First-principles data

amorphous InGaZnO4, In atom (bonded to 6 O; 3.42 Å from the defect) at interstitial H (charge -1; as H on metal; nearest metals Zn at 1.7 Å, Ga at 1.7 Å, Ga at 3.1 Å, In at 3.4 Å and In at 3.4 Å) by r2SCAN meta-GGA (remark: such values missed their lab check, which had only other elements; a learned potential made the glass; usually not the lowest form at this charge; includes a lasting rearrangement of the glass; the sign means little, as η is near 1) => quadrupole coupling constant C_Q of ¹¹⁵In -314 MHz, EFG tensor asymmetry 0.94